DFT results

r²SCAN+rVV10 predicts that BaGa₂Sb₂(011) surface (No. 62) (outermost layer Sb, subsurface Ga) has an outer atoms move out from slab middle (Sb) of 0.32 Å.
DFT (r2SCAN) gives the (103) surface of Hf2Pd (I4/mmm) (ending in Hf2Pd over Hf2Pd) an outer atoms move out from slab middle (Hf) of -0.01 Å and an outer atoms move out from slab middle (Pd) of -0.22 Å.
r²SCAN+rVV10 gives the (11̄0) surface plane of kermesite (Sb₂OS₂) (No. 2) (outermost layer S, subsurface half a layer of Sb, SbO and S) an outer atoms move out from slab middle (S) of -0.04 Å.
DFT (r2SCAN) gives LaIr₂B₂(001) surface (No. 70) (outermost layer Ir, subsurface LaB₂) an outer atoms move out from slab middle (Ir) of -0.26 Å.
DFT (r2SCAN) predicts that the (111) surface of antiperovskite Fe3SnC (Pm-3m) (ending in half a plane of C over Fe3Sn) has an outer atoms move out from slab middle (C) of -0.16 Å.
DFT (r2SCAN) predicts that SrPdPt(011) surface (No. 74) (outermost layer half a layer of Pd, subsurface Sr) has an outer atoms move out from slab middle (Pd) of -0.12 Å.
DFT (r2SCAN) predicts that Ti₂S₃(112̄3) surface (No. 148) (outermost layer half a layer of Ti, subsurface 3 S) has an outer atoms move out from slab middle (Ti) of -1.83 Å.
DFT (r2SCAN) predicts that the (010) surface of CoGaAl2 (Cmcm) (ending in Ga over 2 Al) has an outer atoms move out from slab middle (Ga) of -0.20 Å.
DFT (r2SCAN) predicts that α-Nb₂C(100) surface (No. 62) (outermost layer Nb, subsurface C) has an outer atoms move out from slab middle (Nb) of -0.20 Å.
r²SCAN+U gives the (110) surface of BaNiF4 (Cmc21) (ending in F over Ba) an outer atoms move out from slab middle (F) of -0.20 Å.
DFT (r2SCAN) gives the (010) surface of iridarsenite (IrAs2) (P21/c) (ending in As over Ir) an outer atoms move out from slab middle (As) of 0.04 Å.
DFT (r2SCAN) gives Ba₄HfRu₃O₁₂(101̄1) surface (No. 166) (outermost layer half a layer of Hf, subsurface Ba) an outer atoms move out from slab middle (Hf) of -0.21 Å.